harmonic transition-state theory on RPBE//rev-vdW-DF2 run on surface reaction HCOOH_ads → HCOO_ads + H_ads on Mo(321) with 9.0 × 10¹⁴ cm⁻² of preadsorbed CO, 1.11 nm² cell (remark: the layer has a lower arrangement that the search missed; the search may have missed a lower arrangement of the layer; any barrier to entering the layer is left out) finished: log10 of the reaction probability per collision from the gas (300 °C, if the layer doesn't block it) = -12.6
harmonic transition-state theory on optB88-vdW//rev-vdW-DF2 run on reaction AlH3(N(CH3)3)* → AlH2(N(CH3)3)* + H* on Al/Ni-terminated NiAl(110) precovered with 3.0 (EtCp) per nm², 1.64 nm² cell (remark: the same calculation in rev-vdW-DF2 missed its lab check on clean surfaces' barriers; any barrier to entering the layer is left out; may be too fast, as any rise to the separated fragments isn't counted) finished: log10 of the reaction probability per collision from the gas (300 °C, if the layer doesn't block it) = 0.0
harmonic transition-state theory on optB88-vdW//rev-vdW-DF2 run on the reaction Ru(EtCp)2* → Ru(EtCp)* + (EtCp)* on Ru(0001) precovered with 7.5 CO per nm², 1.59 nm² cell (remark: the same calculation in rev-vdW-DF2 missed its lab check on clean surfaces' barriers; any barrier to entering the layer is left out; DFT didn't follow the whole path; may be too fast, as any rise to the separated fragments isn't counted) finished: log10 of the reaction probability per collision from the gas (300 °C, if the layer doesn't block it) = -0.9
harmonic transition-state theory on optB88-vdW//rev-vdW-DF2 run on transfer of one CH3 group from adsorbed Al(Me-amd)(CH3)2 to the Al/Sc-terminated Al3Sc(111) surface to leave adsorbed Al(Me-amd)(CH3), Me-amd: N,N'-dimethylacetamidinate (remark: the same calculation in rev-vdW-DF2 missed its lab check on barriers) finished: log10 of the reaction probability per collision from the gas (300 °C) = -0.3